Formula, Space group, Method, Calculated band gap [eV]
CsAcMgTe₃, P2₁/m, r2SCAN+rVV10, 2.34
K6O(AsO4)Cl, F-43m, r2SCAN meta-GGA, 2.14
Pd5SbP, P4/mmm, HSE06 hybrid DFT, 0.00
Ce₃Be₂Si₄, C2/m, HSE06 hybrid DFT, 0.00
TlCaF₅, C2/c, HSE06 hybrid DFT, 5.32
Li2MnSiS4, Pna21, HSE06 hybrid DFT, 3.84
RbSnIO₆, P6₃22, HSE06 hybrid DFT, 4.18
KCu₂Mg₂V₃O₁₂, C2/c, HSE06 hybrid DFT, 3.47